crystal, symmetry, case, functional, remark, result
bare Pd(111), -, "C atom (in C3H9Si; bonded to 3 H and Si; one of 3 alike) of the adsorbed product of the step SiMe3(NMe2) → SiMe3* + NMe2*, coverage 0.95 per nm²", PBEsol ΔSCF on r2SCAN+rVV10 geometries, not checked against measurements; the product may have lower forms, "C 1s BE shift from C attached to 3 H and one Si in TMSDMA vapor, after addition of the adsorbate-free substrate's work function -1.01 eV"
polar orthorhombic (Pca21) Hf0.5Zr0.5O2 with Bi on 12.5% of the cation sites and compensating vacancies on 3.12% of the O sites, -, "stress-free, one quasi-random Hf14Zr14Bi4O62 cell, single domain, axis 1 the long one and 3 along the polarization as counted from fluorite", LDA, not checked against measurements, "33 component of the piezoelectric strain tensor d -3.5 pm/V; 31 component of the piezoelectric strain tensor d -1.4 pm/V; 32 component of the piezoelectric strain tensor d -3.5 pm/V; 15 component of the piezoelectric strain tensor d -4.4 pm/V; 24 component of the piezoelectric strain tensor d 9.3 pm/V; substrate-clamped piezoelectric response d33,f along c -5.29 pm/V"
SiBr₄(ads) → SiBr₃(ads) + Br(ads) on Si-terminated tetragonal MoSi₂(112), -, -, r2SCAN+rVV10//rev-vdW-DF2, not checked against measurements, reaction energy at infinite separation of the adsorbed species -1.72 eV
aqueous cleavage of the Si-O bond of Si(OSi(OH)3)2(OH)-OSi(OH)3 (a cluster model of SiO2) by OH⁻, -, "plus 3 explicit H2O, etchant conc. 1 M, proceeding associatively", r2SCAN-D4/SMD//B3LYP-D4, "this method missed its lab check; in ωB97M-V/SMD it lies below a neighboring minimum, so is no barrier from that side", "ΔG‡(TS1) vs. separated reactants (Si–O formation, 25 °C) 11.2 kJ/mol; G_rel of the 2nd TS (H transfer, 25 °C, reference: reactants at infinite separation) -1.0 kJ/mol"
the aqueous oxidation of the Ga-P bond of GaCl2(H2O)-PH2 (a cluster model of GaP) by H2O2, -, "3 further explicit waters, etchant at 1 mol/L, multistep oxidation", ωB97M-V/C-PCM//B3LYP-D4, "this method missed its lab check; in ωB97M-V/SMD it lies below a neighboring minimum, so is no barrier from that side; includes the metal's uptake of water; the metal may hold too few waters", "G_rel of the 2nd TS (H transfer, 25 °C, reference: reactants at infinite separation) -325.4 kJ/mol"
Ti at the Σ9 (111)/(-1-15)[1-10] asymmetric tilt grain boundary in fcc Cu, -, one solute atom per 1.00 nm², r2SCAN, only its sign was checked against measurements, "Rice-Wang change in work of separation per solute atom, solute at its most stable site on either fracture surface (negative if embrittling) 0.18 eV; solute-induced change in work of separation, with the solute at its most stable site on either fracture surface 0.03 J/m²"
low-density non-crystalline InGaZnO₄ (mass density 5.53 g/cm³), -, "Zn atom (bonded to 4 O; 3.69 Å from the defect) at an O vacancy holding two H (charge 0; as two H on metals; the missing O was bonded to 4 In; nearest metals In at 2.1 Å, In at 2.3 Å, In at 2.3 Å, In at 2.5 Å and Zn at 3.5 Å)", r2SCAN, such values missed their lab check; a learned potential made the glass; the structure isn't a minimum in HSE06, ⁶⁷Zn quadrupolar coupling constant C_Q -24.4 MHz; asymmetry parameter η of the electric field gradient tensor 0.81
clean (0001) surface of ruthenium, -, "C atom (in C2H5; bonded to 2 H and C, and to 2 Ru of the surface) of reacted EtI (split into C2H5 (on Ru) and I (on Ru)), adsorbate coverage of 0.99 per nm²", PBEsol ΔSCF on r2SCAN+rVV10 geometries, not checked against measurements; other products may be lower, "core-level C 1s binding-energy shift (relative to C bonded to 2 H, C and I in gaseous EtI, after adding the adsorbate-free surface's work function) -2.38 eV"
gaseous AlEt2Cl, -, name: chlorodiethylaluminium, ωB97M-V//ωB97X-D3(BJ), -, rms radius of the added electron's orbital at the anion equilibrium geometry 2.3 angstrom
alpha-Ga₂O₃, -, "C-for-Ga substitution (CGa), charge state +1, off-center C, free-carrier scattering neglected, defect concentration 1×10²⁰ cm⁻³, directionally averaged", r2SCAN + T-matrix and Boltzmann transport, this method missed its lab check on dopants that give free carriers; the defect's scattering is probably a little low, phonon thermal conductivity at 200 K 19.9 W/m·K; phonon thermal conductivity at 400 K 10.0 W/m·K; phonon thermal conductivity at 600 K 6.84 W/m·K
HfF₄(100) facet, -, "reaction Hf* + F* + Al(CH3)3(g) → Hf(CH3)* + AlF(CH3)2(g) at a top Hf atom (originally bonded to 6 F), 1.52 nm^2 surface supercell", HSE06-D3(BJ)//r2SCAN+rVV10, not checked against measurements, reaction energy ΔE for taking up the ligand 0.15 eV
Si-O bond breaking by HF(aq) in SiO₂ modeled as a Si(OH)₃-OSiH₃ cluster, -, "1 further explicit water, etchant at 1 mol/L, associative path", ωB97M-V/SMD//B3LYP-D4, this method missed its lab check, "gas-phase electronic energy term in the Gibbs free energy barrier ΔG‡ at 25 °C 16.3 kJ/mol; implicit-solvent correction to the activation free energy at 25 °C 0.1 kJ/mol; ZPE correction to the activation free energy at 25 °C 10.1 kJ/mol; thermal enthalpy contribution to the Gibbs free energy of activation at 25 °C -3.6 kJ/mol; entropic component of the activation free energy (−TΔS, 25 °C) 50.1 kJ/mol"
non-crystalline Ga-Zn oxide of metal composition Ga:Zn = 2:1, -, "Zn atom (bonded to 4 O; 3.25 Å from the defect) at interstitial H (charge +1; as a hydroxyl; nearest metals Ga at 2.4 Å, Ga at 2.5 Å, Zn at 2.8 Å, Zn at 2.9 Å and Zn at 3.3 Å)", r2SCAN, "not checked against measurements; a learned potential made the glass; includes a lasting rearrangement of the glass; without the cell's charged background, about 0.2 eV higher per unit of positive charge; with the core hole its sign may differ", initial-state Zn 1s core-level binding energy shift relative to the Zn average in the defect-free film -0.13 eV; initial-state chemical shift of the Zn 1s XPS binding energy from the same atom's defect-free value 0.12 eV
methylated amorphous SiO₂ with 2.8 × 10¹⁴ Si-CH₃/cm² and 1.4 × 10¹⁴ OH/cm² (SiOCH model), -, "AsH3 adsorbed, simulation cell cross-section 1.45 nm²", transition-state theory on r2SCAN+rVV10, not checked against measurements; one patch of a glass that a learned potential made; the slab may have a lower form, "Arrhenius activation energy of molecular desorption at 250 °C 0.26 eV; log10 of the frequency factor for molecular desorption in s⁻¹ at 250 °C 14.3; 150 °C rate constant for desorption as the intact molecule, as log10(k/s⁻¹) 11.3; 250 °C rate constant for desorption as the intact molecule, as log10(k/s⁻¹) 11.9; 350 °C rate constant for desorption as the intact molecule, as log10(k/s⁻¹) 12.2; 450 °C rate constant for desorption as the intact molecule, as log10(k/s⁻¹) 12.5"
ligand-exchange pathway from TaBr₅ + AlH₃ to TaHBr₄ + AlH₂Br in the gas phase, -, -, PW6B95-D3(BJ)//ωB97X-D3(BJ), not checked against measurements, enthalpy of reaction at 298 K -43.1 kJ/mol
β-Si3N4(0001) with 6.0 OH and 6.0 NH per nm², -, "reaction Ru(dmbd)(CO)3 → Ru(dmbd)(CO)2* + CO (Ru(dmbd)(CO)3 = tricarbonyl(2,3-dimethylbutadiene)ruthenium), 1.50 nm² cell, gas at 10 Pa", transition-state theory on rev-vdW-DF2//r2SCAN+rVV10, this method missed its lab check on sticking probabilities; the slab has a lower form; with estimated vibrations, "Arrhenius activation energy at 250 °C, relative to the adsorbed state 1.54 eV; log10 of the surface reaction rate constant relative to the adsorbed state, k in s⁻¹, T = 250 °C -1.4; lg(k_rev/s⁻¹), T = 250 °C 11.1; log10 of the reaction probability per impingement at T = 250 °C -15.6"
splitting of adsorbed HF into fluorine and hydrogen adatoms on the ruthenium/silicon-terminated (110) face of RuSi with the CsCl crystal structure, -, -, r2SCAN+rVV10//rev-vdW-DF2, the same calculation in rev-vdW-DF2 missed its lab check, "intrinsic activation energy of the surface step, from the adsorbed reactant 0.66 eV; TS energy vs. gas-phase reactant 0.46 eV"
T-phase (P42/nmc) Hf₀.₅Zr₀.₅O₂ (001) film with 6 layers of metal ions and vacuum on both sides, -, "indexed using lattice parameters 3.6, 3.6 and 5.2 Å, Hf planes alternating with Zr planes, 2 additional peroxidic O per 26 Å² on each of the two surfaces", r2SCAN+rVV10, not checked against measurements, "mean bond length in cation plane 1 from each surface, averaged over both sides 2.102 angstrom; mean bond length in cation plane 2 from each surface, averaged over both sides 2.129 angstrom; mean bond length in cation plane 3 from each surface, averaged over both sides 2.141 angstrom"
amorphous In-Zn oxide (In:Zn = 1:5), -, "O atom (bonded to 3 Zn; 3.47 Å from the defect) at an O vacancy (charge 0; the missing O was bonded to 1 In and 3 Zn; nearest metals Zn at 1.7 Å, Zn at 1.8 Å, Zn at 2.1 Å, In at 2.2 Å and Zn at 2.9 Å)", HSE06 on r2SCAN geometries, such values missed their lab check; a learned potential made the glass; it may ionize in a larger cell, NQCC C_Q for ¹⁷O 4.30 MHz
ZrBi2, Pnnm, "r2SCAN structure, axes c < a < b", HSE06, "without dispersion, so weakly bound layers or chains may lie too far apart", "specific Sharvin conductance, (001) plane 0.0863 ×10¹⁵ S/m²; specific Sharvin conductance, (100) plane 0.0633 ×10¹⁵ S/m²; specific Sharvin conductance, (010) plane 0.101 ×10¹⁵ S/m²; specific Sharvin conductance, (110) plane 0.0757 ×10¹⁵ S/m²; specific Sharvin conductance, (101) plane 0.0842 ×10¹⁵ S/m²; specific Sharvin conductance, (011) plane 0.0882 ×10¹⁵ S/m²"
BaRu₃Sn₆, "Cmcm, orthorhombic", "r2SCAN cell and atomic positions, with b > a > c", LAK + Boltzmann transport with a constant mean free path, the same calculation in r2SCAN missed its lab check; so anisotropic that a polycrystal's value can lie far from the mean, "ordinary Hall coefficient R0 at 295 K in a weak field parallel to a (negative for electron-like carriers) -4.51 ×10⁻¹⁰ m³/C; ordinary Hall coefficient R0 at 295 K in a weak field parallel to b (negative for electron-like carriers) 6.83 ×10⁻¹⁰ m³/C; RH (ordinary, B → 0, B ∥ c, T = 295 K, negative if electron-like) 17.9 ×10⁻¹⁰ m³/C; orientationally averaged weak-field ordinary Hall coefficient at 295 K 6.74 ×10⁻¹⁰ m³/C"
pristine (100) surface of TiN, -, "reaction [C2H3O2]* + MoOF4 → F* + [C2H3O2]MoOF3* at a full inhibitor layer of acetic acid (bound by AcOH → C2H3O2* + ½ H2; 5.6 per nm²), A = 1.78 nm², P = 10 Pa", transition-state theory on r2SCAN+rVV10, "not checked against measurements; each molecule is taken to wait as the bound ion; its electronic state is in doubt; the adsorbed precursor is ionized, so this holds only at about one per cell; with estimated vibrations", "Arrhenius activation energy at 400 °C, relative to the adsorbed state 0.61 eV; log10 of the pre-exponential factor for the reaction from the adsorbed state in s⁻¹ at 400 °C 10.8; log10 of the surface reaction rate constant relative to the adsorbed state, k in s⁻¹, T = 400 °C 6.2; log10 of the gross forward rate per site in s⁻¹ at 400 °C, not corrected for the reverse reaction 3.6"
transition state of the gas-phase reaction Ru(chd)(CO)2 + Si(OH)2(OSiH3)2 → RuH(OSi(OH)(OSiH3)2)(chd)(CO)2, -, "singlet path; second reactant: a molecular model of a geminal silanol; surface modeled: silica; chd: 1,3-cyclohexadiene", ωB97X-D3(BJ), -, H-O distance (breaking bond) 1.46 angstrom; Mayer bond index of the breaking H···O bond 0.22; forming Ru–H bond length 1.61 angstrom; Ru–H Mayer bond order (forming bond) 0.59; forming Ru–O bond length 2.18 angstrom; Ru–O Mayer bond order (forming bond) 0.37
"free-standing ZrO₂ slab (parent phase: polar orthorhombic Pca21, orientation: (101), cation layers: 8)", -, "polarization along c, 1 OH⁻ adsorbed on the positive surface and 1 H⁺ on the negative surface per 37 Å² cell", HSE06 on r2SCAN+rVV10 geometries, not checked against measurements; sensitive to the arrangement of H, "electron potential energy in vacuum outside the positive polar surface minus that outside the negative one 0.12 eV; ΔIP vs. bare film (bulk VBM reference, mean of both surfaces) -0.61 eV"